Simulation summary

Calculations on the initial uptake of tricarbonyl(2,3-dimethylbutadiene)ruthenium with no inhibitor on Si(100)-(2×1), with one Cl on each dimer atom versus methylated amorphous SiO2 (a model of SiOCH), with 2.8 Si-CH3 and 1.4 OH per nm² (precursor at 10 Pa) with transition-state theory on optB88-vdW//r2SCAN+rVV10 (no better than guessing on published processes) (remark: r2SCAN+rVV10 missed its lab check on sticking probabilities; first steps on ideal surfaces, not a film's selectivity; one patch of a glass that a learned potential made; the limits are for a further step that takes 1 s or no time; the slab may have a lower form; this approach missed its lab check on selectivity; uptake on Cl-terminated Si may be too low; uptake on SiOCH may be too low) yield a lower limit on log10 of the uptake rate on Cl-terminated Si normalized to that on SiOCH at 250 °C of -4.8, a lower limit on log10 of the uptake rate on Cl-terminated Si normalized to that on SiOCH at 350 °C of -3.6, an upper limit of the log10 uptake rate ratio, Cl-terminated Si vs. SiOCH, at 250 °C of -3.0 and an upper limit of the log10 uptake rate ratio, Cl-terminated Si vs. SiOCH, at 350 °C of -1.1.